Computed values

1. TaW2Mo3 (space group Pm), -1.5% uniaxial strain along [100]: DFT-PBEsol unit cell dimension a 2.702 Å, lattice constant b 4.486 Å, c lattice constant 7.781 Å, D_calc 14.73 g/cm3, average nearest-neighbor distance 2.698 Å, shortest center-to-vertex distance in the Mo coordination polyhedron 2.689 Å
2. molybdenum disulphide (MoS₂), 2D sheet: DFT-PBE unit cell dimension a 3.183 Å, average nearest-neighbor distance 2.412 Å, thickness t measured between outermost atomic centres 3.126 Å
3. HgSnCO (space group R3m): DFT-PBE unit cell dimension a 3.618 Å, c lattice constant 18.20 Å, D_calc 8.387 g/cm3, average nearest-neighbor distance 2.109 Å, shortest center-to-vertex distance in the Hg coordination polyhedron 2.184 Å, distance from Hg to its farthest first-shell neighbor 2.421 Å
4. Si₃Ge₂Sn (space group Imm2): DFT-PBEsol unit cell dimension a 4.030 Å, lattice constant b 4.030 Å, c lattice constant 17.11 Å, D_calc 4.162 g/cm3, average nearest-neighbor distance 2.435 Å, shortest center-to-vertex distance in the Si coordination polyhedron 2.390 Å